Calculations on the Ga_As centre near the interface of HfO2-capped GaAs(110) (5.2 Å into the GaAs from interface 1, the upper (110) face of GaAs against HfO2, at a site bonded to 4 Ga) with HSE06 hybrid DFT (remark: one site in one model; this method missed its lab check) yield a vertical transition level relative to the valence band maximum of GaAs, q = -1 → -2 of 0.92 eV, a Franck-Condon relaxation energy in charge state -2 after the vertical transition from -1 of 0.28 eV, a vertical transition level relative to the valence band maximum of GaAs, q = -2 → -1 of 0.41 eV, a Franck-Condon relaxation energy in charge state -1 after the vertical transition from -2 of 0.23 eV and a mass-weighted structural difference between the equilibrium geometries in charge states -1 and -2 of 2.7 amu^½ Å.

With r2SCAN on HSE06 geometries, we obtain for a pair made of an interstitial lithium atom and lithium incorporated on the gallium sublattice (Li_i–Li_Ga) in wurtzite gallium nitride (space group P63mc) (charge +1, spin 1, about Cs symmetry, nucleus: Ga with 4 N at 1.91 to 1.98 Å and 1 Li at 2.63 Å, 1.98 Å from the atom with the most spin, mean of 2 alike) (remark: the isotropic part lacks core polarization; in a test radical the isotropic part was over 25% off the all-electron value) a ⁶⁹Ga isotropic hyperfine coupling of -46.6 MHz and an axial hyperfine coupling constant b of ⁶⁹Ga (with A∥ = a + 2b) of 1.04 MHz.

With r2SCAN meta-GGA, we obtain for an O atom (bonded to 2 In and 1 Ga at 1.81 to 2.17 Å) in non-crystalline In-Ga oxide of metal composition In:Ga = 2:1 (defect-free, quenched sample 6) (remark: such values missed their lab check; a learned potential made the glass) a ¹⁷O quadrupolar coupling constant C_Q of 5.98 MHz and a quadrupolar asymmetry parameter ηQ of 0.05.

Calculations on a pair made of fluorine incorporated on the oxygen sublattice and calcium incorporated on the aluminum sublattice (F_O–Ca_Al) in α-alumina (in its lowest form at each charge) with DD-r2SCAN (remark: not checked against measurements) yield a lowest principal value of the force dipole tensor at defect charge q = 0 (positive when it dilates the crystal) of 15.6 eV, a P2 (q = 0), elastic dipole tensor eigenvalue with P1 ≤ P2 ≤ P3 (positive for expansion) of 22.5 eV and a largest principal value of the elastic dipole tensor in charge state 0 (positive for lattice expansion) of 26.4 eV.

With rev-vdW-DF2, we obtain for the elementary step SiH2Cl2* → SiHCl2* + H* on Mo3Si(110) (Si termination) with PF3 pre-adsorbed at 3.7 per nm² (1.35 nm² cell) (remark: the layer rearranges into a higher form than its reference, and a lower one may exist) a Si-H bond length in the transition state (breaking bond) of 2.21 angstrom, a modulus of the imaginary harmonic frequency of the transition structure on a rigid slab of 535 cm^-1, a net Bader charge on the adsorbate in the activated complex of -0.49 e and a zero-point energy correction to the forward activation energy of -0.06 eV.

Calculations on germanium incorporated on the aluminum sublattice (Ge_Al) in ordered AlSb0.125As0.875 (space group F-43m) (an ordered alloy, on the 16e site with 3 As + 1 Sb neighbours at a mean 2.49 Å, in the growth that favours it most, with chemical potentials relative to the elements of 0 eV for Ge and -0.54 eV for Al) with r2SCAN with HSE06 band edges (remark: not checked against measurements) yield a ΔEf(q = +1) with the Fermi energy at the VBM of -0.18 eV, a ΔEf(q = -1) with the Fermi energy at the VBM of 3.35 eV and an energy of defect formation with the Fermi level at the gap centre of 0.65 eV.

With HSE06 hybrid DFT, we obtain for a pair made of lithium incorporated on the aluminum sublattice and lithium incorporated on the aluminum sublattice (Li_Al–Li_Al) in wurtzite aluminum nitride (space group P63mc) (in its lowest form at each charge) (remark: the pair may not be bound; not checked against measurements) a charge-state -2 relaxation volume, Fermi level pinned to the valence band edge of 7.8 Å³, a relaxation volume for q = -2, EF at the CBM of -6.2 Å³, a ∂E^f/∂ε_biax, (001) plane, tensile ε > 0, q = -2, EF = VBM of -407 meV/%, a dE_f/dε for uniaxial stress ∥ [100] (ε > 0 in tension, q = -2, EF = E_VBM, min. over orientations) of -165 meV/% and a max. dE_f/dε over orientations (uniaxial stress ∥ [100], tensile ε > 0, q = -2, EF = E_VBM) of -134 meV/%.

With LC-ωPBE-D3(BJ)/SMD//B3LYP-D4, we obtain for the reaction Si(SiH3)(OH)2-SiH3 + HF2⁻ (Si-Si cleavage, aqueous, Si cluster model) (4 further explicit waters, etchant at 1 mol/L, associative path) (remark: this method missed its lab check) a Gibbs free energy of the reactant complex relative to the separated reactants at 25 °C of 12.7 kJ mol⁻¹, a Gibbs free energy of the first transition state (Si-F bond formation and H transfer) relative to the separated reactants at 25 °C of 43.9 kJ mol⁻¹, a Gibbs free energy of the first intermediate (adduct) relative to the separated reactants at 25 °C of 31.0 kJ mol⁻¹, a ΔG‡ of TS2 (2 H transfers) measured from the separated reactants at 25 °C of 43.6 kJ mol⁻¹, a G(INT2, adduct) − G(separated reactants) at 25 °C of 39.4 kJ mol⁻¹ and a free energy of the third TS referenced to infinitely separated reactants (Si–Si breaks) at 25 °C of 67.4 kJ mol⁻¹.

Calculations on a W vacancy near the interface of amorphous HfO2 on monolayer WS2 (3.1 Å into the monolayer WS2 from interface 2, at a site bonded to 6 S, Fermi level at the VBM of monolayer WS2, against bcc W) with HSE06+D3(BJ) (remark: one site in one model; a hybrid's energy for a metal is a doubtful reference; not checked against measurements) yield an E_form(q = 0) of 7.64 eV.

Calculations on an O atom (bonded to C, and to Si of the surface) of intact adsorbed HCHO on clean NiSi(010) (Pnma setting, b the shortest axis) (coverage 0.89 per nm²) with PBEsol ΔSCF on r2SCAN+rVV10 geometries (remark: its lab check passed, but had no case like this; the thin slab distorts; the surface is metastable, as it has a lower form) yield an O 1s core-level binding energy relative to EF (calibrated against one experimental peak) of 531.21 eV.

With LAK on r2SCAN geometries, we obtain for a Zn atom (bonded to 5 O; 2.01 Å from the defect) at an O vacancy (charge +2; the missing O was bonded to 2 Ga and 1 Zn; nearest metals Zn at 2.0 Å, Ga at 2.2 Å, Ga at 2.9 Å, Zn at 3.3 Å and Ga at 3.5 Å) in non-crystalline Ga-Zn oxide of metal composition Ga:Zn = 1:1 (remark: such values missed their lab check; a learned potential made the glass) a zinc-67 quadrupolar coupling C_Q of -15.8 MHz.

Calculations on a Zn atom (bonded to 4 O at 1.94 to 2.03 Å) (the 3rd highest in coupling of 3 such) in non-crystalline In-Zn oxide of metal composition In:Zn = 1:5 (defect-free, quenched sample 6) with r2SCAN meta-GGA (remark: such values missed their lab check; a learned potential made the glass) yield a zinc-67 quadrupolar coupling C_Q of 12.4 MHz and a quadrupolar asymmetry parameter ηQ of 0.70.

Calculations on a-In-Ga-Zn-O (In:Ga:Zn = 2:1:1) containing an H_i defect (171-atom sample no. 3, Fermi level at the conduction band minimum, against ½H2) with HISS (remark: a learned potential made the glass; not checked against measurements) yield an E_form at the most stable site (OH beside 2 trapped e⁻, q = -1) of 0.07 eV.

Calculations on Ni in place of one Sc atom 4.8 Å below the Sc-terminated ScSi(010) surface (axes c < a < b) with rev-vdW-DF2 yield a h_Ni above the clean-surface top atomic plane of -4.59 angstrom, an off-center displacement of Ni of 0.76 angstrom, a shortest Ni–Si distance of 2.37 angstrom, a QTAIM charge of Ni of -0.34 e and a maximum displacement of the host atoms of 0.22 angstrom.

With r2SCAN+rVV10, we obtain for hafnium disulfide (space group P-3m1) (1T polytype, in tension along [2-1-10], other stresses relaxed) (remark: past the first instability in r2SCAN+rVV10) a deformation energy ΔE at 15% strain in tension of 171.4 meV per atom, a deformation energy ΔE at 17.5% strain in tension of 223.0 meV per atom, a deformation energy ΔE at 20% strain in tension of 278.4 meV per atom, a deformation energy ΔE at 22.5% strain in tension of 336.5 meV per atom, a deformation energy ΔE at 23.8% strain in tension of 366.1 meV per atom and a deformation energy ΔE at 25% strain in tension of 395.8 meV per atom.

With HSE06 ΔSCF on r2SCAN+rVV10 geometries, we obtain for a C atom (bonded to 3 H and N; C-N 1.45 Å; one of 4 alike) of intact adsorbed Hf(NMe2)4 on hydroxylated wurtzite ZnO(0001) surface with 5.6 OH per nm² in bridge sites (coverage 0.92 per nm²) (remark: not checked against measurements; the slab has an unscreened polarization field; a bond of the surface opens) a core-level C 1s binding-energy shift relative to C bonded to 3 H and N in gaseous Hf(NMe2)4, a mean over 8 such atoms of -2.70 eV.

Calculations on an O atom (bonded to 1 In and 2 Ga; 3.90 Å from the defect) at interstitial H (charge -1; as a hydroxyl; nearest metals Zn at 2.3 Å, Ga at 2.5 Å, In at 2.7 Å, In at 3.0 Å and Ga at 3.1 Å) in amorphous InGaZnO_x (In/Ga/Zn molar ratio 2/3/1) with r2SCAN meta-GGA (remark: such values missed their lab check; a learned potential made the glass; it may ionize in a larger cell; metals trap two of the electrons, and in HSE06 such forms are almost never as stable as charge +1; includes a lasting rearrangement of the glass) yield a ¹⁷O quadrupolar coupling constant C_Q of 2.85 MHz and a quadrupolar asymmetry parameter ηQ of 0.86.

With optB88-vdW//rev-vdW-DF2, we obtain for the dissociation of adsorbed MoO2F2 into adsorbed MoO2F and F on Si-precovered Mo(110) (10.7 Si atoms per nm²) (1.12 nm² cell) (remark: the same calculation in rev-vdW-DF2 missed its lab check on clean surfaces' barriers; the surface itself rearranges; an adsorbed state may be short-lived; no saddle, as the path falls straight to the products) an energy of the highest point on the proposed path relative to the adsorbed reactant of 0.09 eV.

Calculations on the etch reaction 1/2 Y2O3(s) + 3 HCl(g) + en(g) → YCl3(en)(g) + 1.5 H2O(g) (en = ethylenediamine) of Y2O3 (bulk) (space group Ia-3) with RPBE//r2SCAN+rVV10 (remark: only r2SCAN+rVV10 has a lab check's verdict) yield an overall reaction energy, normalised to the number of atoms removed of -1.60 eV.

With HSE06 hybrid DFT, we obtain for a pair made of yttrium incorporated on the hafnium sublattice and fluorine incorporated on the oxygen sublattice (Y_Hf–F_O) in ordered Hf0.5Zr0.5O2 (space group Pc) (polar orthorhombic phase, Hf and Zr in alternate (001) planes, charge -1, spin 1/2, on the O site with 1 Hf and 2 Zr at a mean 2.11 Å, about C1 symmetry, nucleus: Hf with 7 O at 2.05 to 2.25 Å, 3.23 Å from the atom with the most spin) (remark: hardly checked against measurements for such a metal; this charge is never the stable one; the isotropic part lacks core polarization) a smallest-magnitude principal value of the ¹⁷⁷Hf hyperfine tensor of -1.79 MHz, a principal component of A(¹⁷⁷Hf) with the second-largest magnitude of -10.2 MHz and a ¹⁷⁷Hf principal hyperfine coupling constant (largest in magnitude) of -12.4 MHz.

With ωB97M-V//ωB97X-D3(BJ), we obtain for the gas-phase dissociative electron attachment e⁻ + BCpMe2 → BCpMe⁻ + CH3 (remark: not checked against measurements) a thermochemical threshold Eth(0 K) of 2.97 eV.

Calculations on Cu_i at the Cd core of the interstitial Frank partial dislocation in cadmium telluride (space group F-43m) (Burgers vector 1/3⟨111⟩, line along ⟨110⟩, fault plane (111), lowest core structure found, one defect per 18.5 Å of line) with r2SCAN meta-GGA yield a shortest bond length of Cu at the dislocation core in the +1 charge state of 2.50 angstrom, a Löwdin charge on Cu at the dislocation core in charge state +1 of 0.37 e, a distance of the lowest-energy site from the dislocation core centre, charge state +1 of 2.0 angstrom and a ΔV/V (Voronoi) of its most favorable site in the clean core (q = +1) of -3.9 %.

Calculations on the elementary reaction HfBr4(ads) + SiH3(ads) → HfBr3(ads) + SiH3Br(ads) on the Si-terminated (210) surface of HfSi in the b < c < a setting with r2SCAN+rVV10//rev-vdW-DF2 (remark: the same calculation in rev-vdW-DF2 missed its lab check; close to its periodic image, so may depend on the cell's size; a lower minimum lies just before the saddle) yield an activation barrier with respect to the separately adsorbed reactants of 1.44 eV.

With r2SCAN meta-GGA, we obtain for helium trapped by the ruthenium vacancy in ruthenium monosilicide (space group Pm-3m) (He next to 8 Si and 6 Ru) a smallest ħω of the three localized He modes in a rigid host lattice of 78 meV, a ħω_2 of He in the frozen host (ω1 ≤ ω2 ≤ ω3) of 78 meV and a vibrational quantum hν of He in a rigid host (stiffest of three modes) of 78 meV.